Simulation summary

DFT (PBEsol) predicts that t-phase HfO2 (P42/nmc) with 6.25% Er (cation-site basis) and 1.56% compensating O vacancies (O-site basis) (coherent with the (111) plane of the polar phase at +2% biaxial strain, in its own most stable orientation, one SQS supercell (Hf30Er2O63)) (remark: not checked against measurements; the tetragonal cell is distorted, and is tetragonal only on average) has a shortest edge of the pseudocubic cell of 5.089 Å, a middle edge of the pseudocubic cell of 5.102 Å and a longest edge of the pseudocubic cell of 5.194 Å.
r²SCAN + T-matrix and Boltzmann transport predicts that interstitial P in diamond-cubic Ge (Fd-3m) (charge +1, no free-carrier scattering, 1e20 defects/cm³) (remark: this method missed its lab check on dopants that give free carriers) has a lattice thermal conductivity at 200 K of 26.0 W/(m K), a lattice thermal conductivity at 400 K of 17.6 W/(m K) and a lattice thermal conductivity at 600 K of 13.4 W/(m K).
RPBE//rev-vdW-DF2 predicts that an adsorbed layer of OH on Si-terminated MnP-type RhSi(011), indexed with b < a < c (surface cell area 1.58 nm²) (remark: not checked against measurements; the surface itself rearranges; at best metastable in rev-vdW-DF2) has a mean formation energy per adsorbate (13.9 per nm², against H2O(g) and H2(g)) of -0.18 eV.
LAK on r²SCAN geometries predicts that an O atom (bonded to 2 In and 1 Zn at 1.87 to 2.15 Å) in amorphous InGaZnO4 (cooled at 270 K/ps) (defect-free, quenched sample 5) (remark: such values missed their lab check; a learned potential made the glass) has a quadrupole coupling C_Q of ¹⁷O of 2.41 MHz.
optB88-vdW//rev-vdW-DF2 predicts that atomic H adsorbed on Al/Ni-terminated NiAl(110) precovered with 2.4 (Cp) per nm² (surface cell area 1.64 nm²) (remark: the same calculation in rev-vdW-DF2 missed its lab check on clean surfaces; the search may have missed a lower arrangement of the layer; the clean surface's cell may differ in width) has a change in adsorption energy from the clean surface (positive if weaker) of 0.01 eV.
rev-vdW-DF2 on r²SCAN+rVV10 geometries gives the reaction Si-CH3 + H2S → Si-SH + CH4 of one molecule with one Si-CH3 bond in Si36N22C28H54 model of a-SiCN:H at 39 at% H (local environment of one bond selected as typical: 1.87 Å long, 1 H and 3 C on the attacked Si, 3 H and 1 Si on the outgoing C, whose other bonds lie at 105°, 113° and 114° to it) (remark: not checked against measurements; the glass is a bond-switching model) an energy of the molecule beside the bond before it reacts (relative to the free gas and the empty glass) of -0.25 eV.
r²SCAN+rVV10 predicts that atomic O adsorbed on GaN(10-10), with one F on each top Ga and one H on each top N (coverage 1.01 per nm²) (remark: a bond of the surface opens) has a net Bader charge on the adsorbate of -0.77 e, a vacuum level shift on adsorption of 0.32 eV and a magnitude of the adsorbate's Hirshfeld spin moment of 0.00 μB.
hybrid DFT (HSE06) gives a Si atom (bonded to 5 O at 1.66 to 1.82 Å; bonded to the added O; 3.4 Å into the amorphous SiO2 from the interface) at interstitial O (charge -2; 4.1 Å into the amorphous SiO2 from the interface) in a stack of orthorhombic HfO2(100) on amorphous SiO2 (remark: one small model of the interface; atoms move off their sites) an intrinsic-atomic-orbital (IAO) charge of Si (ground state) of 1.77 e.